- Ti5O9 (P-1), Mn substituting for Ti (site 1 of 6), 1 in 10: PBEsol (remark: doubtful) ΔE$_{sub}$ 3.1 eV
- NaNCO (R3m), nitrogen-site phosphorus (PN), 1 in 8: PBEsol ΔE$_{sub}$ 2.3 eV
- anatase (titanium dioxide), titanium-site rhodium (RhTi), 1 in 10: r2SCAN ΔE$_{sub}$ 8.7 eV
- PtAuAgZn (P4mm), platinum-site manganese (MnPt), 1 in 8: r2SCAN ΔE$_{sub}$ 0.2 eV
- La$_6$IrTe$_2$ (P31m), tellurium-site phosphorus (PTe), 1 in 6: r2SCAN ΔE$_{sub}$ 0.6 eV
- Rh2NiSn (Fm-3m), Cu substituting for Ni, 1 in 8: r2SCAN (remark: doubtful: the cells may be in different spin or electronic states, so their differences needn't come from the stated change) ΔE$_{sub}$ -0.7 eV
- Sc$_{10}$Ga$_3$As$_3$ (P-62m), gallium-site zinc (ZnGa), 1 in 6: LDA (remark: doubtful: it includes the strain energy of another functional's geometry) ΔE$_{sub}$ 1.2 eV
- Cu$_2$SnCl$_6$ (R3), chlorine-site oxygen (OCl) (site 2 of 2), 1 in 24: rVV10 ΔE$_{sub}$ 0.7 eV
- Si$_4$C$_3$Ge (Pmn2$_1$), carbon-site phosphorus (PC) (site 1 of 3), 1 in 12: PET-OMAD-S (machine-learned potential) ΔE$_{sub}$ 1.2 eV
- BaSrSn$_2$Se$_4$ (P2/m), selenium-site phosphorus (PSe) (next to 1 Ba, 3 Sn and 2 Sr), 1 in 16: r2SCAN-L (remark: doubtful: it includes the strain energy of another functional's geometry) ΔE$_{sub}$ 2.0 eV
- SnGe$_5$Si$_8$ (Imm2), germanium-site carbon (CGe) (site 3 of 5), 1 in 10: PET-MAD-S 1.6 (machine-learned potential) ΔE$_{sub}$ 1.8 eV
- ThTa$_2$O$_7$ (C2/m), oxygen-site nitrogen (NO) (site 1 of 7), 1 in 28: r2SCAN ΔE$_{sub}$ 5.2 eV
- ordered inverse spinel zinc orthotitanate, zinc-site silicon (SiZn) (6-fold site), 1 in 8: r2SCAN ΔE$_{sub}$ -0.9 eV
- wurtz-stannite copper zinc silicon sulfide, copper-site iron (FeCu), 1 in 8: PET-OMat-S (machine-learned potential) ΔE$_{sub}$ 1.0 eV
- MgCuSi (P31m), Ge substituting for Si (next to 6 Cu and 3 Mg), 1 in 9: r2SCAN ΔE$_{sub}$ -0.1 eV
- AuPSe$_4$ (P-1), selenium-site bismuth (BiSe) (site 3 of 4), 1 in 24: r2SCAN+D3(BJ) ΔE$_{sub}$ 0.9 eV
- Ru$_6$NiAl$_7$ (R-3), aluminum-site zinc (ZnAl) (next to 1 Ni and 7 Ru), 1 in 14: r2SCAN ΔE$_{sub}$ 1.7 eV
- C15 NbCr2 (Fd-3m), In substituting for Cr, 1 in 16: r2SCAN ΔE$_{sub}$ 0.8 eV
- CaNi$_3$Si$_2$ (P6/mmm), calcium-site strontium (SrCa), 1 in 6: SevenNet-0 (machine-learned potential) ΔE$_{sub}$ 0.5 eV
- CaH$_2$PbO$_2$Br$_2$ (Cm), bromine-site iodine (IBr) (site 2 of 2), 1 in 8: HSE06 (remark: doubtful: it includes the strain energy of another functional's geometry) ΔE$_{sub}$ 0.6 eV
- Sc$_6$Sn$_2$Si (P31m), scandium-site yttrium (YSc) (12-fold site), 1 in 18: HSE06 ΔE$_{sub}$ 0.4 eV
- HfZrMoN$_3$ (P6$_3$mc), molybdenum-site tungsten (WMo), 1 in 8: HSE06 ΔE$_{sub}$ 0.1 eV
- ScNbO$_4$ (scandium niobate) (Pnc2), niobium-site tantalum (TaNb), 1 in 8: r2SCAN+rVV10 ΔE$_{sub}$ -0.7 eV
- Pb$_2$Ti$_3$O$_8$ (P-1), lead-site antimony (SbPb), 1 in 4: vdW-DF-cx (remark: doubtful: it includes the strain energy of another functional's geometry) ΔE$_{sub}$ 1.8 eV
- Ta2Mo (P4/nmm), W substituting for Mo, 1 in 8: SevenNet-0 (machine-learned potential) ΔE$_{sub}$ 0.1 eV
- Ba$_3$Ti$_2$PbO$_9$ (P-3m1), oxygen-site fluorine (FO) (next to 2 Ti), 1 in 18: PBEsol ΔE$_{sub}$ -0.9 eV
- HfTiTe$_4$ (Imma), hafnium-site niobium (NbHf), 1 in 4: r2SCAN ΔE$_{sub}$ 1.7 eV
- Ag$_3$NbSe$_2$Te$_2$ (Cmm2), silver-site zinc (ZnAg) (site 2 of 2), 1 in 12: PBEsol ΔE$_{sub}$ 0.2 eV
- Ba$_2$MgAg$_3$Sn$_4$ (C222), tin-site arsenic (AsSn) (site 1 of 3), 1 in 12: HSE06 ΔE$_{sub}$ 0.0 eV
- Pb3SSeTe (C2/m), Cl dopant on a S site, sublattice concentration 1/6: PBEsol ΔE$_{sub}$ -0.4 eV
- Be$_3$CdZn$_2$Te$_6$ (P3m1), tellurium-site bromine (BrTe) (site 2 of 6), 1 in 24: HSE06 (remark: doubtful: it includes the strain energy of another functional's geometry) ΔE$_{sub}$ 1.4 eV
- In$_5$Ga$_3$Te$_4$Se$_4$ (P3m1), selenium-site iodine (ISe) (site 2 of 4), 1 in 12: SG4 (remark: doubtful: it includes the strain energy of another functional's geometry) ΔE$_{sub}$ 0.7 eV